trigonal Ni$_2$Al$_3$ [P-3m1], Mo$_{Al}$, most stable of the symmetry-inequivalent sites by PBEsol on r²SCAN geometries (remark: not checked against measurements) => solution energy of Mo relative to bulk Mo and bulk Al 2.38 eV
near-interface N_O in an a-Al$_2$O$_3$/a-InGaZn$_4$O$_7$ stack, interface 1, depth 2.3 Å into a-Al$_2$O$_3$, 4 aluminum neighbors by DFT-HSE06 (remark: one site in one model) => net spin magnetic moment in charge state +4 1 Bohr magnetons, shortest bond distance from the N atom, to a neighbouring O, charge state +4 1.301 Å, atomic charge of N in the intrinsic atomic orbital basis, charge state +4 0.15 e, maximum on-site spin moment from Hirshfeld partitioning, on N, charge state +4 0.54 Bohr magnetons
amorphous In-Ga-Zn-O (In:Ga:Zn = 4:1:1), In atom (bonded to 6 O; 3.79 Å from the defect) at interstitial H (charge -1; as H on metal; nearest metals Zn at 1.6 Å, In at 1.9 Å, Ga at 2.8 Å, In at 2.9 Å and Ga at 3.0 Å) by DFT-r2SCAN (remark: such values missed their lab check, which had only other elements; a learned potential made the glass; usually not the lowest form at this charge; includes a lasting rearrangement of the glass) => C_Q(¹¹⁵In) -223 MHz, electric field gradient asymmetry parameter 0.84
diamond(100)-(2×1) surface with H on both atoms of every dimer, one each, following adsorption of 3.0 HCl per nm², A = 1.01 nm² per surface cell by HSE06//r²SCAN+rVV10 (remark: a rebuilt layer, which a real surface needn't reach; r2SCAN+rVV10 missed its lab check on level shifts) => ΔE$_{vac}$ vs. the unmodified surface (referenced to the potential deep in the slab) 0.74 eV
a shorted capacitor of wurtzite Zn0.67Mg0.33O (0001) between N-ended ZrN(111) electrodes, 8 cation planes thick, ordered alloy with zigzag chains of the rarer cation, rock-salt ZrN strained to fit the film, abrupt single-domain model by PBEsol with a finer k-mesh on r²SCAN+rVV10 geometries (remark: the same calculation in HSE06 missed its lab check; an electrode reconstructed; a band edge is near the Fermi level in r2SCAN+rVV10, so carriers may spill into the film) => n-type Schottky barrier with polarisation pointing away from the interface 0.58 eV, electron barrier Φ$_e$ at the interface with positive bound polarization charge 0.01 eV, hole barrier height for polarization directed away from the interface 1.06 eV, Schottky barrier for holes Φ$_{Bp}$ (P toward the contact) 1.62 eV
amorphous In-Ga-Zn oxide (In:Ga:Zn = 10:1:1), 6 Ga atoms, defect-free, quenched sample 7 by DFT-r2SCAN (remark: not checked against measurements; a learned potential made the glass) => mean initial-state ΔE$_B$(Ga 1s) for the 4 sites with Ga–O coordination number 4 (zero at the mean of all Ga sites) 0.09 eV
fluorinated (-111) surface of monoclinic HfO$_2$ with 18.3 F atoms per nm², surface Hf atom (bonded to 4 F and 4 O; 2.3 Å below the adsorbate-free surface's top heavy atom; one of 4 alike) beside intact adsorbed NMe3, coverage = 0.76/nm2 by PBEsol ΔSCF on r²SCAN+rVV10 geometries (remark: its lab check passed, but had no case like this; the surface is metastable, as it has a lower form; its calibration, in a metal, may not carry over; a bond of the surface opens; less sure for a transition metal in a compound) => Hf 4f7/2 binding energy (referenced to the vacuum level of the adsorbate-free surface, calibrated to one measured line) 24.24 eV
polar o-ZrO$_2$ with 12.5% of the cations replaced by Ti, lattice-matched to the polar phase's (111) plane under 0% biaxial strain, own minimum-energy orientation, cation disorder from a single Zr$_{28}$Ti$_4$O$_{64}$ SQS by DFT-r2SCAN (remark: not checked against measurements) => shortest cell edge in the pseudocubic setting 5.018 Å, b$_{pc}$ (a$_{pc}$ ≤ b$_{pc}$ ≤ c$_{pc}$) 5.070 Å, longest edge of the pseudocubic cell 5.303 Å
low-density a-InGaZnO$_4$ model with ρ = 4.75 g·cm⁻³, O atom (neighbours In at 2.08 Å (which has 5 O), In at 2.16 Å (6 O), In at 2.17 Å (5 O)), pristine, quenched model 5, 1 eV broadening, energies calibrated against the measured ZnO peak by r²SCAN with a full core hole (remark: not checked against measurements; a learned potential made the glass) => oxygen K-edge photoabsorption cross section at peak 1 of 3 0.96 Mb, σ$_{peak}$ (O K-edge, 2nd of 3 peaks) 0.52 Mb, O K-edge XANES intensity at the top of peak 3 of 3 (as a cross section) 0.68 Mb
beta-Ga2O3 [C2/m], Li on Ga's site next to Zr on Ga's site, charge -1, on the Ga site with 6 O at 1.94 to 2.07 Å, atom: Li with 6 O at 1.95 to 2.36 Å, part of the defect by DFT-r2SCAN => ground-state Bader charge of Li 0.87 e
Co_i in amorphous SnO$_2$, charge q = +2, average of all cells by PBEsol on r²SCAN geometries (remark: not checked against measurements; a learned potential made the glass; an electronic state is unsure; a lower path may be missing) => activation barrier for moving 10 Å from the ground-state site 2.43 eV
rutile titanium(IV) oxide, Y$_{Ti}$, charge 0, spin 1/2, about C1 symmetry, nucleus: O with 3 Ti at 2.11 to 2.17 Å, with the most spin by DD-PBE0 on HSE06 geometries => ¹⁷O isotropic hyperfine coupling constant -40.3 MHz, anisotropic ¹⁷O hyperfine coupling constant b (A∥ = a + 2b) -121 MHz, nuclear quadrupole coupling constant of ¹⁷O -12.8 MHz, Voronoi spin population of the atom 0.816 electrons
amorphous indium zinc oxide with an atomic In:Zn ratio of 2:1, Zn atom (neighbours O at 1.83, 1.85 and 2.01 Å; nearest metal In at 2.82 Å; 3.11 Å from the defect) at interstitial H (charge +1; as a hydroxyl; nearest metals Zn at 2.5 Å, In at 2.6 Å, In at 2.7 Å, In at 3.1 Å and Zn at 3.1 Å) by HSE06 on r²SCAN geometries (remark: such values missed their lab check; a learned potential made the glass; includes a lasting rearrangement of the glass) => nuclear quadrupole coupling constant C_Q of ⁶⁷Zn 50.3 MHz, electric field gradient asymmetry parameter 0.86
step CH$_3$CH(CH$_3$)OH* → CH$_3$CH(CH$_3$)O* + H* on p-cymene-precovered Ru(0001) (0.6 p-cymene/nm²), 1.59 nm² cell, cymene: p-cymene by RPBE//rev-vdW-DF2 (remark: any barrier to entering the layer is left out) => apparent activation energy relative to the gas-phase reactant 0.91 eV
wet-chemical Si-Si bond oxidation by aqueous peracetic acid in a Si(OH)$_3$-SiH$_2$SiH$_3$ cluster representing silicon, 1 M etchant, +3 explicit H2O, multi-step oxidation by ωB97M-V/SMD//B3LYP-D4 (remark: this method missed its lab check) => Gibbs free energy of the reactant complex relative to the separated reactants at 25 °C 14.9 kJ mol⁻¹, Gibbs free energy of the first transition state (Si-O bond formation and H transfer) relative to the separated reactants at 25 °C 64.3 kJ mol⁻¹, Gibbs free energy change for forming the intermediate adduct from the separated reactants at 25 °C 60.5 kJ mol⁻¹, TS2 free energy at 25 °C referenced to infinitely separated reactants (Si-O bond making, Si-Si and O-O bond breaking) 74.4 kJ mol⁻¹, relative Gibbs energy of the post-reaction complex (25 °C, separated reactants as zero) -526.6 kJ mol⁻¹
amorphous In-Ga-Zn oxide (In:Ga:Zn = 2:3:1), In atom (neighbours O at 2.10, 2.15, 2.18, 2.18, 2.25 and 2.39 Å; nearest metal Ga at 3.07 Å; 4.1 Å from the defect) at an O vacancy with one H 6.0 Å away (charge 0; as H on metal; the missing O was bonded to 1 In and 2 Ga; the metals nearest to the vacant site are In at 2.0 Å, Zn at 2.2 Å, Ga at 2.5 Å, Ga at 3.0 Å and In at 3.1 Å) by HSE06 on r²SCAN geometries (remark: a learned potential made the glass; this form is never the stable one in HSE06) => N$_s$↑ − N$_s$↓ in the atom's PAW sphere 0.008 electrons, n$_p$↑ − n$_p$↓ within the atomic PAW sphere 0.004 electrons, n$_d$↑ − n$_d$↓ in the atom's PAW sphere 0.001 electrons
amorphous SiO$_2$ with a surface OH density of 4.1 nm⁻², etch step (*O)SiF3 + HCl(g) + NH3(g) → *OH + NH3(g) + SiClF3(g) (HCl breaking the last Si-O back bond, with NH3 as the proton's relay; once the site has reacted with 2 HF), Si center with bond distances of 1.56, 1.57 and 1.57 Å to F and 1.60 Å to O before reaction, 1.60 Å bond cleaved, 1.45 nm² simulation cell by RPBE//r²SCAN+rVV10 (remark: not checked against measurements; one patch of a glass that a learned potential made; one site of one small amorphous model; the surface is metastable, as it has a lower form) => overall reaction energy (isolated reactants to isolated products) -0.02 eV
ZrSi2 [Cmcm], free-standing 3.96 nm thick (010) film, 26 atomic layers, both faces Si-terminated and cut 2.14 Å above the next Zr layer, 300 K, current along [100] by DFT-r2SCAN (remark: not checked against measurements) => ballistic conductance normalised to width 16.6 G₀/nm, Sharvin conductance per unit area 0.325 ×10¹⁵ S/m², conductance per unit cross section relative to bulk in the ballistic limit 0.980, conductivity relative to bulk at the same constant relaxation time 0.816
La$_2$O$_3$(0001) (hexagonal phase, clean surface), surface O atom (bonded to 3 La, and to Hf of the adsorbate; 0.5 Å above the adsorbate-free surface's top heavy atom) beside intact adsorbed HfCp(NMe2)3, coverage = 0.83/nm2 by PBEsol ΔSCF on r²SCAN+rVV10 geometries (remark: its lab check passed, but had no case like this; the substrate's O line converged slowly; a little less sure, as it converged slowly) => ΔBE(O 1s) vs. the substrate peak 0.62 eV
amorphous In-Ga-Zn-O (In:Ga:Zn = 5:1:3), H atom (of a hydroxyl; nearest O at 0.985 and 2.30 Å; its O has In at 2.19 Å (which has 6 O), In at 2.32 Å (5 O), In at 2.41 Å (6 O); H at 1.59 Å) at two interstitial H from a split H2 (charge 0; as one H on metal and a hydroxyl; the metals nearest to either H are Zn at 1.7 Å, Zn at 2.0 Å, In at 2.5 Å, In at 2.6 Å and In at 2.6 Å) by HSE06 on r²SCAN geometries (remark: such values missed their lab check, which had only other elements; a learned potential made the glass) => C_Q (e²qQ/h) of ²H 0.241 MHz, electric field gradient asymmetry parameter 0.04
cubic scandium trialuminide [Pm-3m], Hf diffusing by the vacancy mechanism, from substitutional Hf on the Al sublattice plus an Al vacancy, the most stable pair having Hf on an Sc site by RPBE on r²SCAN geometries (remark: not checked against measurements; the host rearranges differently round the pair and the lone vacancy) => E$_b$(solute–vacancy), with E$_b$ > 0 for attraction 0.30 eV
adsorbed Cl atom on the Ru/Si-terminated RuSi(110) surface (CsCl-type lattice) pre-dosed with 12.3 O per nm², lateral cell area: 0.97 nm² by rev-vdW-DF2 (remark: this method missed its lab check on clean surfaces; the surface itself rearranges; the layer rearranges into a higher form than its reference, and a lower one may exist; an adsorbed state may be short-lived; the layer has a lower arrangement that the search missed; the search may have missed a lower arrangement of the layer; may include a further rebuilding of the surface) => adsorption energy ΔE$_{ads}$ (exothermic negative) -3.25 eV
the reaction CH3CHCHCH2* → CH2CHCHCH2* + H* on Rh(100) by harmonic transition-state theory on rev-vdW-DF2 (remark: this method missed its lab check on barriers) => decadic logarithm of the forward rate coefficient in s⁻¹ at 200 °C 10.3, decadic logarithm of the forward rate coefficient in s⁻¹ at 300 °C 10.7, decadic logarithm of the forward rate coefficient in s⁻¹ at 400 °C 10.9, base-10 logarithm of the per-site reverse rate constant in s⁻¹ at 300 °C and unit coverages 6.3
2H-MoSe2 [P63/mmc], interstitial Li by r²SCAN+rVV10 => Bader charge of the Li atom in charge state +1 0.89 e
CaF2 [Fm-3m], La on Ca's site next to interstitial F, charge 0, atom: F with 3 Ca at 2.38 to 2.42 Å and 1 La at 2.46 Å, 2.5 Å from the defect by HSE06 ΔSCF on r²SCAN geometries (remark: such values missed their lab check, which had only other elements) => binding-energy shift of the F 1s photoemission peak from its position in the defect-free material 0.30 eV
reaction Al(CH3CH(CH2)CH3)2* + Ti(N(CH3)2)2Cl2* → Al(CH3CH(CH2)CH3)2Cl* + Ti(N(CH3)2)2Cl* on Al-terminated Al3Ti(110) by RPBE//rev-vdW-DF2 (remark: close to its periodic image, so may depend on the cell's size; only an estimate, as no saddle converged) => reaction barrier referenced to the separately adsorbed reactants 0.93 eV
protonolysis reaction ScBr$_3$(g) + CH$_3$CH$_2$OH(g) → Sc(CH$_3$CH$_2$O)Br$_2$(g) + HBr(g) by ωB97X-D3(BJ) => Sc-O distance (new bond, first product) 1.81 Å, MBO of the newly formed Sc–O bond in product 1 1.07, Hirshfeld charge of Sc in the first product 0.67 e, interatomic distance R(H-Br) of the newly created bond in the second product 1.42 Å, Mayer bond order of the new H-Br bond in the second product 0.99
cubic scandium sesquioxide [Ia-3], Mg$_{Sc}$–H$_{i}$ pair, charge 0, on the Sc site with 6 O at 2.08 to 2.16 Å, atom: O with 1 H at 1.02 Å, 1 Mg at 2.19 Å, 3 Sc at 2.21 to 2.36 Å and 1 O at 2.55 Å, 1.0 Å from the defect by HSE06 ΔSCF on r²SCAN geometries (remark: such values missed their lab check) => binding-energy shift of the O 1s photoemission peak from its position in the defect-free material 1.76 eV
tetragonal Al$_2$SbAs [P-4m2], Ti$_{i}$, atomically ordered alloy by DFT-HSE06 (remark: a lower state may be missing; a further charge may be stable; this method missed its lab check) => highest stable charge q 2 e, lowest stable defect charge state 0.00 e
zircon-type hafnium(IV) silicate, Sc$_{Hf}$, charge 0, spin 1/2, about C1 symmetry, nucleus: Hf with 8 O at 2.07 to 2.30 Å, 2.16 Å from the atom with the most spin by PBEsol on HSE06 geometries (remark: a lower, rearranged state exists; the isotropic part lacks core polarization) => isotropic hyperfine coupling constant of ¹⁷⁷Hf -10.3 MHz, ¹⁷⁷Hf anisotropic hyperfine parameter b (A∥ = a + 2b) -0.37 MHz
C-type yttrium sesquioxide, Cl$_{O}$, M$_{tot}$ = 1 μ_B at q = 0, M$_{tot}$ = 2 μ_B at q = -1 by DFT-r2SCAN (remark: the host also self-traps holes; such energies were too low in their lab check) => vertical emission energy for recombination of a valence band hole with the defect in charge state -1 3.20 eV
amorphous indium zinc oxide with an atomic In:Zn ratio of 1:1, O atom (of a hydroxyl; neighbours In at 2.08 Å (which has 5 O), In at 2.32 Å (6 O), In at 2.39 Å (6 O); H at 1.013 Å; 1.01 Å from the defect) at interstitial H (charge +1; as a hydroxyl; nearest metals Zn at 2.5 Å, In at 2.6 Å, In at 2.6 Å, In at 2.7 Å and In at 3.1 Å) by LAK ΔSCF on r²SCAN geometries (remark: a learned potential made the glass; includes a lasting rearrangement of the glass; without the cell's charged background, about 0.2 eV higher per unit of positive charge) => oxygen 1s core-level binding energy minus its mean value in the film without defects 1.46 eV